Calculated properties

compound	space group	system	theory	remark	result	expt.
Mg3Y2Si3N8	Pm	antimony-for-silicon substitution (SbSi) (site 2 of 2), 1/6 substitution	GGA-PBEsol	-	substitution energy 5.37 eV	-
SrVZnF6	P312	-	HISS	-	highest spin moment of any atom 2.466 Bohr magnetons	-
MgTiO3	P-1	(010) surface, 9.7 Å film	sX-LDA	-	computed smallest direct gap 4.896 eV	bulk MgTiO3 (geikielite, R-3): band gap 3.7 eV
L12 PtCu3	-	scandium-for-platinum substitution (ScPt), 1/8 substitution	r2SCAN meta-GGA	-	substitution energy 0.03 eV	-
Zr2PtSi2	Immm	neutral Zr-on-Si antisite, 35-atom cell	r2SCAN+SOC	-	DOS within ~0.4 eV of EF 0.505 states/eV per atom	-
YZrAs	P4/nmm	-	r2SCAN meta-GGA	-	formation enthalpy -1.15 eV/atom	-
Ag4Cu	P4/mmm	(110) surface, 6.1 Å film	GGA-PBEsol	-	work function 4.47 eV	-
Cs2IrClBr5	I4mm	(100) face, t_film = 3.7 Å	r2SCAN meta-GGA	-	highest spin moment of any atom 0.607 Bohr magnetons	-
Sn4CdHgSe2Te4	C2	-	HSE03	doubtful: it relaxed to a cell whose proportions differ from the given one's by over 8%	energy relative to the composition-weighted average of Sn2HgSeTe2 and Sn2CdSeTe2 in their Imm2 forms -4.727 meV atom⁻¹	-
Hf3Ta2S5Se5	P3m1	neutral copper at an interstitial site (Cu_i), cell size N_atoms = 45	OFR2	-	DOS within ~0.4 eV of EF 0.367 states/eV per atom	-
Li3NpO4	Fmmm	-	HSE06 hybrid DFT	doubtful: the run may have ended in a false, metastable or unconverged electronic or spin state	computed maximum gap around the Fermi energy 1.270 eV; computed E_gap (HOMO-LUMO) 0.000 eV	-
ZrSeTe	C2/m	sheet, 1-layer	HSE06+D3(BJ)	-	computed smallest direct gap 0.609 eV	-
Co2PtNi8	C2/m	(001) face, t_film = 5.4 Å	r2SCAN meta-GGA	-	work function 4.32 eV	-
dicalcium nitride	R-3m	neutral nitrogen vacancy (VN), cell size N_atoms = 36	GGA-PBEsol	-	DOS within ~0.4 eV of EF 0.363 states/eV per atom	-
Ru3Ir	Imm2	(100) face, t_film = 4.1 Å	DFT-LDA	-	DOS within ~0.2 eV of EF 1.772 states/eV per atom	-
Y4PtGa3	Cm	neutral interstitial gallium (Ga_i), cell size N_atoms = 32	HSE06 hybrid DFT	-	DOS within ~0.4 eV of EF 0.495 states/eV per atom	-
zinc telluride	F-43m	germanium-for-tellurium substitution (GeTe), 1/16 substitution	r2SCAN+D3(BJ)-ATM	doubtful: the moment doesn't fit the electron count, so bands are partly filled on this k-mesh	total spin magnetic moment of the cell 0.889 Bohr magnetons; highest spin moment of any atom 0.175 Bohr magnetons	-
Co6BSn2	Fm-3m	-	r2SCAN meta-GGA	-	formation enthalpy 0.06 eV/atom	-
Pt2NiSi4	R-3m	-	GGA-PBEsol	-	lowest zone-center optical phonon frequency (negative if imaginary) 45.38 cm^-1	-
HgZnC4N4Se4	P1	neutral N interstitial, 28-atom cell, from the pure elements	r2SCAN meta-GGA	doubtful: it relaxed to a cell whose proportions differ from the given one's by over 8%	E_f 3.14 eV	-
BaAg2VS4	I222	-	GGA-PBEsol	-	net spin moment 0.13 μB/atom	-
Pt3AuSb8	R-3	(0001) face, t_film = 3.8 Å	HSE06 hybrid DFT	doubtful: it includes the strain energy of another functional's geometry	surface formation energy 0.57 J/m²	-
copper molybdate-III	P-1	tungsten-for-copper substitution (WCu), 1/4 substitution	GGA-PBEsol	not the ground state; doubtful	DOS within ~0.4 eV of EF 0.284 states/eV per atom; total spin magnetic moment of the cell 0.000 Bohr magnetons; highest spin moment of any atom 0.000 Bohr magnetons	-
Sc2PBi	R-3m	(11-20) face, t_film = 9.5 Å	GGA-PBEsol	-	surface formation energy 1.27 J/m²	-